r²SCAN-D4//ωB97X-D3(BJ) gives the gas-phase ion-pair formation e⁻ + AlMe2Et → AlMeEt⁺ + CH3⁻ + e⁻ (remark: not checked against measurements) a thermodynamic energy threshold E_thr at 0 K of 9.58 eV.

CCSD(T)//ωB97X-D3(BJ) predicts that the electron-attachment-induced fragmentation of vapor-phase TaOF3 into TaOF2⁻ and neutral F (remark: not checked against measurements) has a thermodynamic energy threshold E_thr at 0 K of 4.63 eV.

CCSD(T)//ωB97X-D3(BJ) predicts that the gas-phase dissociative electron attachment e⁻ + V(NH2)3 → V(NH2)2⁻ + NH2 (remark: not checked against measurements; a ground state's spin is unsure) has a thermodynamic energy threshold E_thr at 0 K of 3.27 eV.

PBE0-D3(BJ)//ωB97X-D3(BJ) predicts that the gas-phase dissociative ionization e⁻ + nPrSH → CH2CH2SH⁺ (rearranged) + CH3 + 2 e⁻ (parent molecule: 1-propanethiol) (remark: not checked against measurements) has a thermodynamic energy threshold E_thr at 0 K of 10.34 eV.

CCSD(T)//ωB97X-D3(BJ) gives the gas-phase dissociative electron attachment e⁻ + Au(CNMe) → Au⁻ + CNMe (CNMe: methyl isocyanide) (remark: not checked against measurements) a thermodynamic energy threshold E_thr at 0 K of -1.31 eV.

PBE0-D3(BJ)//ωB97X-D3(BJ) predicts that the gas-phase dissociative ionization e⁻ + IrMeCl → IrCl + CH3⁺ + 2 e⁻ (remark: not checked against measurements; a ground state's spin is unsure) has a thermodynamic energy threshold E_thr at 0 K of 12.68 eV.

ωB97M-V//ωB97X-D3(BJ) gives the electron-attachment-induced fragmentation of vapor-phase CClBrI2 into CClBrI⁻ and neutral I (remark: not checked against measurements) a thermodynamic energy threshold E_thr at 0 K of -0.67 eV.

ωB97M-V//ωB97X-D3(BJ) gives the gas-phase dissociative electron attachment e⁻ + HfCl3(SMe) → HfCl3 + SMe⁻ (remark: not checked against measurements) a thermodynamic energy threshold E_thr at 0 K of 2.06 eV.

CCSD(T)//ωB97X-D3(BJ) gives the gas-phase ion-pair formation e⁻ + AlMe3 → AlMe2⁺ + CH3⁻ + e⁻ (remark: not checked against measurements) a thermodynamic energy threshold E_thr at 0 K of 9.66 eV.

ωB97M-V//ωB97X-D3(BJ) gives the gas-phase ion-pair formation e⁻ + RhCp(CO)(PH3) → Rh(CO)(PH3)⁺ + Cp⁻ + e⁻ (remark: not checked against measurements; a ground state's spin is unsure) a thermodynamic energy threshold E_thr at 0 K of 8.70 eV.

r²SCAN-D4//ωB97X-D3(BJ) gives the gas-phase ion-pair formation e⁻ + SiHBr3 → SiBr3⁺ + H⁻ + e⁻ (remark: not checked against measurements) a thermodynamic energy threshold E_thr at 0 K of 10.54 eV.

ωB97M-V//ωB97X-D3(BJ) predicts that the gas-phase ion-pair formation e⁻ + BCl3(NMe3) → BCl2(NMe3)⁺ + Cl⁻ + e⁻ (remark: not checked against measurements) has a thermodynamic energy threshold E_thr at 0 K of 6.51 eV.

PBE0-D3(BJ)//ωB97X-D3(BJ) predicts that the gas-phase ion-pair formation e⁻ + Se(NMe2)(OH) → Se(NMe2)⁺ + OH⁻ + e⁻ (remark: not checked against measurements) has a thermodynamic energy threshold E_thr at 0 K of 8.71 eV.

CCSD(T)//ωB97X-D3(BJ) predicts that the gas-phase dissociative ionization e⁻ + ZnCl(OEt) → ZnCl⁺ + OEt + 2 e⁻ (remark: not checked against measurements; a structure keeps a stray imaginary mode) has a thermodynamic energy threshold E_thr at 0 K of 12.61 eV.

r²SCAN-D4//ωB97X-D3(BJ) gives the gas-phase dissociative electron attachment e⁻ + InH2(SiMe3) → InH(SiMe3) + H⁻ (remark: not checked against measurements) a thermodynamic energy threshold E_thr at 0 K of 2.17 eV.

ωB97M-V//ωB97X-D3(BJ) predicts that the gas-phase dissociative ionization e⁻ + FeI2(CO)2 → FeI(CO)2⁺ + I + 2 e⁻ (remark: not checked against measurements; a ground state's spin is unsure) has a thermodynamic energy threshold E_thr at 0 K of 9.77 eV.

ωB97M-V//ωB97X-D3(BJ) predicts that the gas-phase ion-pair formation e⁻ + GeCp2 → GeCp⁺ + Cp⁻ + e⁻ (remark: not checked against measurements) has a thermodynamic energy threshold E_thr at 0 K of 5.93 eV.

B2GP-PLYP-D3(BJ)//ωB97X-D3(BJ) predicts that the gas-phase dissociative ionization e⁻ + C3F6 → CF3CCF2⁺ (rearranged) + F + 2 e⁻ (parent molecule: hexafluoropropene) (remark: this method's mean absolute error is over its lab check's limit) has a thermodynamic energy threshold E_thr at 0 K of 12.73 eV.

PBE0-D3(BJ)//ωB97X-D3(BJ) predicts that the gas-phase dissociative electron attachment e⁻ + WPhF5 → WPhF4 + F⁻ (remark: not checked against measurements) has a thermodynamic energy threshold E_thr at 0 K of 0.79 eV.

CCSD(T)//ωB97X-D3(BJ) predicts that the gas-phase dissociative electron attachment e⁻ + InH2(NHtBu) → InH(NHtBu) + H⁻ (remark: not checked against measurements) has a thermodynamic energy threshold E_thr at 0 K of 2.34 eV.

PBE0-D3(BJ)//ωB97X-D3(BJ) predicts that the gas-phase ion-pair formation e⁻ + BH3(PMe3) → BH2(PMe3)⁺ + H⁻ + e⁻ (remark: not checked against measurements) has a thermodynamic energy threshold E_thr at 0 K of 9.12 eV.

B2GP-PLYP-D3(BJ)//ωB97X-D3(BJ) gives the gas-phase dissociative ionization e⁻ + thiophene → C4H3S (SMILES [c]1ccsc1) + H⁺ + 2 e⁻ (remark: not checked against measurements) a thermodynamic energy threshold E_thr at 0 K of 18.47 eV.

CCSD(T)//ωB97X-D3(BJ) predicts that the gas-phase dissociative electron attachment e⁻ + GaH(OMe) → GaH⁻ + OCH3 (remark: not checked against measurements) has a thermodynamic energy threshold E_thr at 0 K of 2.25 eV.

ωB97M-V//ωB97X-D3(BJ) gives the gas-phase dissociative electron attachment e⁻ + MgH(OiPr) → MgH + OiPr⁻ (remark: not checked against measurements) a thermodynamic energy threshold E_thr at 0 K of 2.51 eV.

CCSD(T)//ωB97X-D3(BJ) gives the gas-phase dissociative ionization e⁻ + BH2(iPr) → BH(iPr) + H⁺ + 2 e⁻ (remark: not checked against measurements) a thermodynamic energy threshold E_thr at 0 K of 18.04 eV.

CCSD(T)//ωB97X-D3(BJ) predicts that the gas-phase electron-impact dissociative ionization SiH2(NH2)2 + e⁻ → NH2⁺ + SiH2(NH2) + 2e⁻ (remark: not checked against measurements) has a thermodynamic energy threshold E_thr at 0 K of 15.69 eV.

ωB97M-V//ωB97X-D3(BJ) predicts that the gas-phase ion-pair formation e⁻ + CoEt(CO)3 → CoEt(CO)2⁻ (rearranged) + CO⁺ + e⁻ (remark: not checked against measurements; the double hybrid and the other functionals disagree; spin-contaminated) has a thermodynamic energy threshold E_thr at 0 K of 14.24 eV.

PBE0-D3(BJ)//ωB97X-D3(BJ) predicts that the gas-phase dissociative ionization e⁻ + ZnEt(SiMe3) → Zn(SiMe3)⁺ + C2H5 + 2 e⁻ (remark: not checked against measurements) has a thermodynamic energy threshold E_thr at 0 K of 8.48 eV.

r²SCAN-D4//ωB97X-D3(BJ) gives the electron-attachment-induced fragmentation of vapor-phase SiH2Br into SiH2⁻ and neutral Br (remark: not checked against measurements) a thermodynamic energy threshold E_thr at 0 K of 2.02 eV.

PBE0-D3(BJ)//ωB97X-D3(BJ) gives the gas-phase ion-pair formation e⁻ + Ni(OMe) → Ni⁺ + OCH3⁻ + e⁻ (remark: not checked against measurements; the double hybrid and the other functionals disagree) a thermodynamic energy threshold E_thr at 0 K of 9.01 eV.

PBE0-D3(BJ)//ωB97X-D3(BJ) predicts that the dipolar dissociation (DD) channel e⁻ + MoOCl(OH) → O⁻ + [MoCl(OH)]⁺ + e⁻ (gas phase) (remark: not checked against measurements) has a thermodynamic energy threshold E_thr at 0 K of 13.01 eV.

PBE0-D3(BJ)//ωB97X-D3(BJ) predicts that the gas-phase dissociative ionization e⁻ + SnH(vinyl) → Sn(vinyl) + H⁺ + 2 e⁻ (remark: not checked against measurements) has a thermodynamic energy threshold E_thr at 0 K of 16.15 eV.